Calculations on TaPI in P-6m2 with PBE+D3(BJ) yield a formation energy of -0.3 eV/atom.
Calculations on ordered PtGe0.375Si0.625 in Cm with DFT (PBEsol) yield a formation energy of -0.6 eV/atom.
Calculations on Pb3GeSe4 in P4/mmm with r2SCAN meta-GGA yield a formation energy of -0.5 eV/atom.
With DFT (PBE), we obtain for RbTlF4 in P4/mbm a formation energy of -2.1 eV/atom.
Calculations on ordered Mg0.75Zn0.25O in Cmmm with SevenNet-l3i5+D3(BJ) (machine-learned potential) yield a formation energy of -2.5 eV/atom.
Calculations on CdMnO2 in R-3m with AM05 (remark: doubtful: it includes the strain energy of another functional's geometry) yield a formation energy of -1.0 eV/atom.
Calculations on ordered Sn0.5Si0.5O2 in I-4 with revPBE yield a formation energy of -1.8 eV/atom.
Calculations on CrTi3ZrN5 in I4mm with DFT (PBEsol) yield a formation energy of -1.6 eV/atom.
Calculations on PbSiGe2 in R3m with SevenNet-l3i5 (machine-learned potential) yield a formation energy of 0.2 eV/atom.
Calculations on In4Te2SeS in Cm with PET-OMAD-S (machine-learned potential) yield a formation energy of -0.3 eV/atom.
With optB88-vdW, we obtain for GaAlTe3 in Imma a formation energy of -0.2 eV/atom.
Calculations on TiVSi2 in Cmmm with r2SCAN meta-GGA (remark: doubtful: it includes the strain energy of another functional's geometry) yield a formation energy of -0.4 eV/atom.